Calculated properties

Task: estimate the ωB97M-V without VV10//ωB97X-D3(BJ) result for gaseous BMe3(PMe3) (name: trimethyl(trimethylphosphine)boron).
Answer: dipole moment 4.94 D

Q: What does rev-vdW-DF2 give for the band of the Si-O stretch of O bonded to Hf and Si (mixed with the symmetric Hf-O stretch of O bonded to Hf and Si; the higher in wavenumber of 2 such; one mode per cell) at the reacting site after the step Hf-O-H* + SiH3(NiPr2) → Hf-O-SiH3* + HNiPr2 (earlier: HfCl4 binds at O-H and loses Cl as HCl, then H2O replaces the grafted group's Cl with OH, releasing HCl (three times)) on α-cristobalite SiO2(101) with 4.9 single silanols per nm² (1.6 nm² cell) (remark: the product may have lower forms)?
A: The mean length of the stretching bonds is 1.637 Å.

Q: What does r²SCAN+rVV10 give for the reaction W-O + H2O → W-OH + H-O of one molecule with one W-O bond in a-WO3 (chosen W–O bond of 1.69 Å (attacked W: 5 O neighbours, leaving O: 1 W neighbours)) (remark: this method missed its lab check on reaction energies; a learned potential made the glass; its cells are open ones, with large voids; the search is unsure in glasses with a metal; the attacked bond doesn't fully break)?
A: The free energy of reaction (each gas at 1 bar, 25 °C) is 0.23 eV, the free energy of reaction (each gas at 1 bar, 400 °C) is 0.83 eV and the free energy of reaction (each gas at 1 bar, 900 °C) is 1.57 eV.

Q: What does HISS give for an O vacancy close to the SiO2/Si0.25Ge0.75(001) interface, with unstrained Si0.25Ge0.75 (0.5 Å deep in amorphous SiO2 from interface 2, site coordinated to 2 Si, E_F = 0 measured from the Si0.25Ge0.75 VBM, molecular O2 reference) (remark: one site in one model; not checked against measurements)?
A: The formation energy (charge 0) is 5.35 eV.

Task: estimate the LAK on r²SCAN geometries result for an O atom (bonded to 3 In at 2.07 to 2.23 Å) (the lower in coupling of 2 such) in amorphous In2O3 (defect-free, quenched sample 6) (remark: such values missed their lab check; a learned potential made the glass).
Answer: quadrupole coupling C_Q of ¹⁷O 4.09 MHz

Task: estimate the transition-state theory on HSE06-D3(BJ)//r²SCAN+rVV10 with a CCSD(T) cluster correction result for the etch step (*N)2(*NH)SiH + HF(g) + HF(g) → (*N)(*NH)SiHF + *NH + HF(g) (HF breaking the Si-N back bond (to *N), with a second HF as the proton's relay) on β-Si3N4(0001) with surface Si-H and NH densities of 6.0 and 6.0 nm⁻² (1.50 nm² surface cell) (remark: r2SCAN+rVV10 missed its lab check on barriers).
Answer: log10 of the rate constant of crossing the barrier in s⁻¹ (from the adsorbed state, 25 °C) -3.8, log10 of the rate constant of crossing the barrier in s⁻¹ (from the adsorbed state, 250 °C) 3.0 and log10 of the rate constant of crossing the barrier in s⁻¹ (from the adsorbed state, 600 °C) 6.6

Task: estimate the harmonic transition-state theory on rev-vdW-DF2 result for the reaction Ir(MeCp)(cod)* → Ir(cod)* + (MeCp)* on Ir(211) precovered with 7.7 O per nm² (1.82 nm² cell, cod: 1,5-cyclooctadiene) (remark: this method missed its lab check on clean surfaces' barriers; may be too fast, as any rise to the separated fragments isn't counted).
Answer: log10 of the reaction probability per collision from the gas (300 °C, if the layer doesn't block it) 0.0

Task: estimate the DFT-r2SCAN result for Hf0.5Zr0.5O2:Sc (Pca2₁, 12.5% cation-site substitution, 3.12% of O sites vacant for charge balance) (epitaxially strained to the (111) plane of the polar phase at -2% biaxial strain, in its own lowest-energy orientation, single Hf14Zr14Sc4O62 SQS) (remark: not checked against measurements; the polar phase is strongly distorted; the best-oriented polar phase is strongly distorted).
Answer: energy relative to the polar Pca21 film -0.3 meV per formula unit

Task: estimate the DD-PBE0 + transition-state theory with r²SCAN prefactors result for interstitial hydrogen in amorphous indium gallium zinc oxide (In:Ga:Zn = 2:3:1) (simulation cell of 174 atoms, sample ID 6) (remark: a learned potential made the glass; the activation energy is too high, to judge by measurements).
Answer: log10 of the diffusivity's Arrhenius prefactor in cm²/s (charge +1, 100 to 400 °C) -1.9

Task: estimate the DFT-HSE06 result for an O vacancy with added S near the interface of amorphous Al2O3 on amorphous InGaZnO4 (0.6 Å into the amorphous Al2O3 from interface 1) (remark: one site in one model; its depth differs with its charge).
Answer: net spin moment (charge state +5) 1 μB, length of the S atom's shortest bond, to O (charge state +5) 1.468 Å, intrinsic atomic orbital (IAO) charge of the S atom (charge state +5) 1.31 e and largest Hirshfeld spin of one atom, on S (charge state +5) 0.45 μB

Q: What does rev-vdW-DF2 give for an ordered monolayer of the thiol C11H24S (R-SH → RS* + ½ H2, R = undecyl) on unmodified rhodium (111) (molecules packed at 4.6 per nm², 2 to a cell) (remark: not checked against measurements)?
A: The reaction energy per molecule (from the uncoated surface and the gas, negative if favourable) is -2.83 eV, the reaction energy per area (from the uncoated surface and the gas, negative if favourable) is -13.0 eV/nm² and the work function of the uncoated surface is 5.46 eV.

Task: estimate the RPBE on r²SCAN geometries result for substitutional La on the W site in amorphous WN (mean value over the sites sampled) (remark: not checked against measurements; a learned potential made the glass; only 1 site gave a value; sites were chosen for an easy hop of the host's atom).
Answer: binding energy to a neighbouring W vacancy (positive if they attract) 0.01 eV

Task: estimate the harmonic transition-state theory on r²SCAN+rVV10//rev-vdW-DF2 result for SiH3N(CH3)2(a) → N(CH3)2(a) + SiH3(a) on Si-terminated Mo3Si(110) with 3.7 adsorbed PF3 per nm² (surface cell area 1.35 nm²) (remark: the same calculation in rev-vdW-DF2 missed its lab check on clean surfaces' barriers; the layer rearranges into a higher form than its reference, and a lower one may exist; may be too fast, as any rise to the separated fragments isn't counted).
Answer: log10 of the forward rate constant in s⁻¹ (200 °C) -2.1, log10 of the forward rate constant in s⁻¹ (300 °C) 0.8 and log10 of the forward rate constant in s⁻¹ (400 °C) 2.8

Task: estimate the DFT-r2SCAN result for near-interfacial O_i defect in an a-SiO2/a-InGaZnO4 stack (5.1 Å into the amorphous InGaZnO4 from interface 1, bonded to 1 O at charge +2, bonded to 1 Ga + 1 In + 1 Zn at charge 0, Fermi level at the VBM of amorphous InGaZnO4, against O2 molecules) (remark: one site in one model; the defect moves or rebonds away from this site; not checked against measurements).
Answer: formation energy (charge 0) 1.11 eV

Task: estimate the RPBE on r²SCAN geometries result for vacancy-mediated nickel diffusion in AlRh (Pm-3m) (on the Rh sublattice, in a pair with one Rh vacancy) (remark: not checked against measurements; an upper bound; activation energies built on it missed their lab check).
Answer: migration barrier (in all three dimensions) 3.16 eV and top of the highest hop in which the guest moves (above the lowest guest-vacancy pair) 2.62 eV

Q: What does DFT-r2SCAN give for Mg at the Σ19 (331)[1-10] symmetric tilt grain boundary in fcc Al (most stable site, one solute atom per 0.87 nm²)?
A: The shortest Mg-Al distance from the solute is 2.87 Å, the Bader charge of the Mg solute is 1.54 e and the Voronoi volume of the Mg solute is 18.9 Å³.

Q: What does DFT-HSE06 give for N on O's site next to Sc on Zr's site in monoclinic ZrO2 (P21/c) (in its lowest form at each charge) (remark: the pair may not be bound; not checked against measurements)?
A: The change in formation energy at a hydrostatic volume change of -1.5% (charge -2, Fermi level at the valence band top) is 76 meV, the change in formation energy at a hydrostatic volume change of +1.5% (charge -2, Fermi level at the valence band top) is -38 meV, the change in formation energy at -2% biaxial strain in the (001) plane (charge -2, Fermi level at the valence band top) is 309 meV, the change in formation energy at +2% biaxial strain in the (001) plane (charge -2, Fermi level at the valence band top) is -182 meV, the change in formation energy at -1% strain under uniaxial stress along [100] (charge -2, Fermi level at the valence band top) is 95 meV and the change in formation energy at +1% strain under uniaxial stress along [100] (charge -2, Fermi level at the valence band top) is -89 meV.

Task: estimate the r²SCAN+rVV10 result for the reaction O-H* + (O)2GaMe* → (O)3Ga* + CH4 (later ligand exchange; following O-H* + GaMe3 → O-GaMe2* + CH4 and then O-H* + O-GaMe2* → (O)2GaMe* + CH4; the grafted Ga is bonded to three O of the surface) on hydroxylated m-HfO2(001) slab carrying 7.6 bridging OH groups per square nanometre (1.06 nm² supercell).
Answer: highest occupied level of the slab (before the step, relative to vacuum) -6.87 eV, lowest unoccupied level of the slab (before the step, relative to vacuum) -2.16 eV and change in the cell's outward dipole (at the transition state, from the surface before the step) 0.04 e Å

Task: estimate the r²SCAN+rVV10 result for one Sc atom on free-standing pristine monolayer 1T-HfSe2 (remark: not checked against measurements).
Answer: barrier to pass through the sheet from where it lands 2.64 eV

Task: estimate the HSE06//r²SCAN+rVV10 result for α-Al2O3(1-102) (initially bare) at a coverage of 4.1 HBr/nm² (1.22 nm² surface cell).
Answer: highest occupied level of the slab's upper half (relative to vacuum) -8.49 eV and lowest unoccupied level of the slab's upper half (relative to vacuum) -2.58 eV

Task: estimate the HSE06 on r²SCAN geometries result for a Zn atom (bonded to 4 O; 3.61 Å from the defect) (the higher in coupling of 2 such) at an O vacancy holding one H (charge -1; as H on metal; the missing O was bonded to 4 Zn; nearest metals Zn at 1.9 Å, Zn at 2.0 Å, Zn at 2.1 Å, Zn at 2.2 Å and Zn at 3.4 Å) in amorphous gallium-zinc oxide (1:5 Ga:Zn) (remark: such values missed their lab check; a learned potential made the glass; it may ionize in a larger cell; metals trap two of the electrons, and in HSE06 such forms are almost never as stable as charge +1).
Answer: quadrupole coupling C_Q of ⁶⁷Zn 26.3 MHz

Task: estimate the r²SCAN+rVV10 result for one O atom on free-standing graphene with a six-atom hole (one ring) whose 6 rim atoms are replaced by O (remark: r2SCAN+rVV10 missed the one such barrier measured; the top is that of leaving the landing site, not of the opening itself; assumes that the spin changes freely; changing places with one of the sheet's atoms may be far easier).
Answer: barrier to pass through the sheet from where it lands 3.21 eV

Q: What does DFT-r2SCAN give for cadmium on the aluminum site (CdAl) in zinc-blende AlP (F-43m)?
A: The unpaired electrons (charge 0) is 1 and the unpaired electrons (charge -1) is 0.0.

Q: What does PBEsol ΔSCF on r²SCAN geometries give for B on Ga's site next to interstitial Be in wurtzite GaN (P63mc) (charge 0, atom: Be with 2 N at 1.64 to 1.66 Å, 1 B at 2.00 Å and 1 Ga at 2.09 Å, part of the defect) (remark: such values missed their lab check, which had only other elements)?
A: The core-level Be 1s binding-energy shift (relative to Be on Ga's site at charge -1) is 0.00 eV.

Q: What does RPBE at r²SCAN's lattice give for C on As's site in zinc-blende AlAs (F-43m) (charge -1, Td symmetry)?
A: The mean distance from C to 4 Al neighbours (for the defect's C, 64-site cell, one k-point) is 2.023 Å.

Task: estimate the ωB97M-V/SMD//B3LYP-D4 with no outer waters result for aqueous [Sr(H3SiO4)(OH)(H2O)6] (distorted dodecahedral, singlet, ligand bound by 1 OH, protonated at O ×2 and coordinated O; ligand, in any protonation state: silicate).
Answer: Wiberg bond order from Sr to the ligand's OH 0.04, Wiberg bond order from Sr to hydroxide 0.06 and highest Wiberg bond order from Sr to water 0.06

Q: What does r²SCAN+rVV10//rev-vdW-DF2 give for the reaction HfCp2Cl2* + SiH3* → HfCp2Cl* + SiH3Cl* on Si-terminated HfSi(210) (axes b < c < a) (remark: the same calculation in rev-vdW-DF2 missed its lab check; only an estimate, as no saddle converged)?
A: The activation barrier from the separately adsorbed reactants is 1.33 eV.

Task: estimate the HSE06 on r²SCAN+rVV10 geometries result for wurtzite Al0.75Sc0.25N co-doped with Mg (8.33% of cation sites) and Hf (8.33% of cation sites) (zero stress, single Al28Sc12Hf4Mg4N48 SQS, lowest-energy unconstrained switching path found, 48 f.u. reversed).
Answer: calculated band gap (at the transition state) 2.69 eV

Q: What does r²SCAN+rVV10 give for the reaction NH3(g) + C2H5* → NH2* + C2H6(g) (exchange with a surface group; the molecule's H atom bonds to the surface group's C atom, and the rest of the molecule stays on the surface) at a surface In atom on otherwise unpassivated InN(10-10) surface (neighbouring N atom carrying H, lateral cell area 1.61 nm²)?
A: The zero-point correction to the activation barrier (from the adsorbed state) is -0.14 eV, the zero-point correction to the transition-state energy (relative to the separated reactants) is -0.04 eV, the zero-point correction to the adsorption energy before reaction is 0.10 eV and the zero-point correction to the reaction energy (from the separated reactants to the separated products) is 0.05 eV.

Task: estimate the HSE06 (relaxed in HSE06) + transition-state theory with r²SCAN prefactors result for interstitial H in amorphous In-Sn-Zn oxide (In:Sn:Zn = 3:1:2) (145-atom sample no. 6) (remark: a learned potential made the glass; the activation energy is too high, to judge by measurements on In-Ga-Zn oxides).
Answer: activation energy of the defect's diffusivity (charge +1, 100 to 400 °C) 1.10 eV and log10 of the diffusivity's Arrhenius prefactor in cm²/s (charge +1, 100 to 400 °C) -1.3

Q: What does DD-PBE0 on HSE06 geometries give for the zinc–lithium complex (Zn_Ga–Li_i) in beta-Ga2O3 (charge +2, spin 1, on the Ga site with 4 O at a mean 1.84 Å, about Cs symmetry, nucleus: Ga with 4 O at 1.82 to 1.86 Å, 3.25 Å from the atom with the most spin, mean of 2 alike)?
A: The quadrupole coupling eQVzz/h of ⁶⁹Ga is 18.3 MHz and the net spin on the atom (in its Voronoi cell) is -0.002 electrons.

Q: What does r²SCAN on HSE06 geometries give for the lanthanum–yttrium complex (LaHf–YZr) in ZrHfO4 (Pc) (polar o-phase, (001) planes stacked Hf/Zr/Hf/Zr, q = -1, spin state S = 1/2, local symmetry ~C1) (remark: this charge is never the stable one; the defect's images may have set the spin's place)?
A: The net spin on all the Hf atoms is -0.03 electrons, the net spin on all the La atoms is 0.01 electrons, the net spin on all the O atoms is 1.03 electrons, the net spin on all the Y atoms is 0.00 electrons and the net spin on all the Zr atoms is -0.01 electrons.